Calculated properties

- reduced-density amorphous InGaZnO4 (ρ = 4.75 g cm⁻³), O atom (bonded to 1 In, 1 Ga and 1 Zn; 3.89 Å from the defect) at interstitial H (charge -1; as a hydroxyl; nearest metals Zn at 2.4 Å, In at 2.7 Å, In at 2.8 Å, Zn at 2.9 Å and In at 2.9 Å): DFT (r2SCAN) (remark: not checked against measurements; a learned potential made the glass; metals trap two of the electrons, and in HSE06 such forms are almost never as stable as charge +1; includes a lasting rearrangement of the glass; without the cell's charged background, about 0.2 eV higher per unit of positive charge; with the core hole its sign may differ) initial-state O 1s core-level binding energy shift relative to the O average in the defect-free film -0.05 eV, change in the atom's initial-state O 1s binding energy on introducing the defect 0.42 eV